Calculated properties

We ran r²SCAN on cubic GdH$_6$NaNi (F-43m) and found that its ω$_{max}$(Γ) without LO-TO splitting is 1449 cm^-1, its lowest optical phonon frequency is 163 cm^-1 and its vibrational frequency of hydrogen moving in phase with its own copies is 1020 cm^-1.
When tetragonal BeCaHSi (P4/nmm) is calculated with r²SCAN, the cell volume per atom is 14 Å³ per atom.